According to PW91, the (100) surface of AuCu2Sn (space group Ama2) (6.7 Å film) has a WF of 4.48 eV.
According to DFT-PBEsol, a (010)-oriented surface of WGeSi (space group Cm) (slab thickness = 4.6 Å) has a WF of 4.65 eV.
According to DFT-PBEsol, a (001)-oriented surface of BaSeS3 (space group P21/m) (slab thickness = 20.4 Å) has a surface energy per unit area of 0.18 J/m^2.
At the r2SCAN+D3(BJ) level, neutral antisite Bi on the Se sublattice (next to 3 Bi and 3 Sb) in BiSb3Se3Te3 (space group Cm) (periodic cell with 30 atoms) shows an average outward relaxation of the first-neighbor shell around the defect of 0.064 angstrom and a max. displacement of host atoms of 0.144 angstrom.